DFT (r2SCAN) run on ordered Ba0.5Ca0.5AuIn (space group P-3m1) finished: hyperbolic spectral bandwidth Δ(ħω) = 0.00 eV, average interband dielectric loss factor ε″ over the 800–2500 nm band = 22
r2SCAN shifted to the HSE06 gap run on Ti2Li2O5 (space group C2/m) finished: direct optical absorption onset E_onset at 1 μm⁻¹ = 5.08 eV, computed absorption threshold measured from the band-gap energy = 0.04 eV, direct optical absorption onset E_onset at 10 μm⁻¹ = 5.36 eV, direct absorption coefficient at 589 nm = 0.00 per μm, ideal PCE at 0.5 μm absorber thickness (direct transitions only) = 0.0 %